DFT results

Calculations on Si on Hf's site next to interstitial O in monoclinic HfO2 (space group P21/c) (charge -2, on the O site with 3 Hf at 2.04 to 2.14 Å) with DFT-r2SCAN (remark: such values missed their lab check, which had only other elements; the frozen core may make Hf's shifts 10 to 20% too large) yield an initial-state Hf 4f core-level binding energy shift relative to the pristine crystal for an atom 1.7 Å from the defect center of -0.21 eV, an initial-state Hf 4f core-level shift (CLS, binding-energy scale) from the perfect lattice for one atom in the shell 2.4 Å from the defect center, ranked 3rd of the shell's 3 site classes by decreasing value of -0.45 eV, a Hf 4f BE shift vs. defect-free bulk in the initial-state approximation (single atom 2.4 Å from the defect centre, 2nd highest in value of 3 environments at this distance) of -0.20 eV, a Hf 4f binding energy shift from the defect-free crystal in the initial-state approximation, for one atom 2.4 Å from the defect centre (highest value of 3 site types at this distance) of 0.26 eV, an initial-state Hf 4f core-level binding energy shift relative to the pristine crystal for an atom 4.7 Å from the defect center of -0.33 eV and an initial-state Hf 4f core-level binding energy shift relative to the pristine crystal for an atom 4.9 Å from the defect center of -0.63 eV.